hybrid DFT (HSE06) gives the oxygen self-interstitial in polar orthorhombic HfO2 in Pca2_1, #29 (net spin 1 μB at charge -1 and 0 μB at charge -2) (remark: one charge is never the lowest (negative U)) a mass-weighted displacement ΔQ between charge states -1 and -2 of 3.70 amu^½ Å and a maximum displacement of any atom between the q = -1 and q = -2 geometries of 0.29 Å.
HISS predicts that platinum replacing zirconium in monoclinic ZrO2 in P2_1/c, #14 (net spin 0 μB at charge 0 and 1 μB at charge -1) (remark: one charge is never the lowest (negative U)) has a mass-weighted displacement ΔQ between charge states 0 and -1 of 2.30 amu^½ Å and a maximum displacement of any atom between the q = 0 and q = -1 geometries of 0.30 Å.
DD-r²SCAN gives scandium replacing titanium in anatase (TiO2) (net spin 1 μB at charge 0 and 0 μB at charge -1) (remark: the same atoms are lower as another defect) a mass-weighted displacement ΔQ between charge states 0 and -1 of 2.54 amu^½ Å and a maximum displacement of any atom between the q = 0 and q = -1 geometries of 0.21 Å.
hybrid DFT (HSE06) gives germanium replacing silicon adjacent to sulfur replacing carbon in 4H-SiC (on the hexagonal site of C and the hexagonal site of Si, net spin 0 μB at charge +2 and 1 μB at charge +1) (remark: the pair isn't bound at some charges) a mass-weighted displacement ΔQ between charge states +2 and +1 of 1.30 amu^½ Å and a maximum displacement of any atom between the q = +2 and q = +1 geometries of 0.20 Å.
DD-r²SCAN predicts that magnesium replacing gallium adjacent to a gallium monovacancy in β-Ga2O3 in C2/m, #12 (on the Ga site with 4 O neighbours at a mean 1.84 Å and the Ga site with 4 O neighbours at a mean 1.84 Å, net spin 2 μB at charge +2 and 1 μB at charge +1) (remark: the same atoms are lower as another defect) has a mass-weighted displacement ΔQ between charge states +2 and +1 of 2.64 amu^½ Å and a maximum displacement of any atom between the q = +2 and q = +1 geometries of 0.14 Å.
hybrid DFT (HSE06) predicts that interstitial O near the interfaces of the HfO2/SiO2/Si(001) structure (2.7 Å into the amorphous SiO2 from interface 2, the first interface of SiO2 with HfO2, bonded to 2 Si at charge -1, bonded to 2 Si at charge -2) (remark: one site in one model; its rebonding leaves an atom further out short of a bond; not converged with the cell's size; this method missed its lab check) has a mass-weighted displacement ΔQ between charge states -1 and -2 of 2.6 amu^½ Å.
hybrid DFT (HSE06) gives oxygen vacancy near the HfO2/Ge(001) interface (1.1 Å into the amorphous HfO2 from interface 2, the lower (001) face of Ge against HfO2, at a site bonded to 1 Ge + 1 Hf) (remark: one site in one model; one charge is only metastable; includes a wider rearrangement of the stack; a nearby site is lower; a lower state of another sort isn't counted; not converged with the cell's size; this method missed its lab check; includes rebonding) a mass-weighted displacement ΔQ between charge states 0 and -2 of 36.3 amu^½ Å.
hybrid DFT (HSE06) gives interstitial H near the interface of Al2O3 on cation-terminated In0.5Ga0.5As(001) (0.1 Å into the amorphous Al2O3 from interface 1, the upper cation-terminated (001) face of In0.5Ga0.5As against Al2O3, bonded to 1 O at charge +1, bonded to 1 O at charge -1) (remark: one site in one model; one charge is only metastable; the H stays a proton, with its electrons on the stack's own atoms; its depth differs with its charge; this method missed its lab check; includes rebonding) a mass-weighted displacement ΔQ between charge states +1 and -1 of 18.0 amu^½ Å.